Calculated properties

Calculations on a (10-10) slab of Ti6CO2 in P-31m, trigonal with DFT (r2SCAN) yield a work function φ of 3.2 eV. Calculations on the Na-Pt-Ga compound Na2Pt3Ga in R-3m, rhombohedral with DFT (r2SCAN) yield a shear elastic modulus of 53 GPa and an elastic modulus of 138 GPa.